DFT results

[r²SCAN] Sr2Y2Cu2SeSTe4 in Amm2: volume per atom = 27 Å3/atom
[HSE06] Cd₆SSe₅ in P31m, (10-10) facet, 12.8 Å film: E_vac − E_VBM = 6.4 eV
[r²SCAN] SnSi₃C in R3m: volume per atom = 19 Å3/atom
[PBEsol] InNbO₄ in P2/c: G_VRH = 64.87 GPa, Young's modulus E in the Hill approximation = 173.1 GPa, Poisson's ratio (Voigt–Reuss–Hill average) = 0.335, aggregate compressional wave velocity VP = 6.467 km s⁻¹, transverse acoustic velocity vT in polycrystalline form = 3.225 km s⁻¹, elastic-constant Debye temperature TD = 469.8 K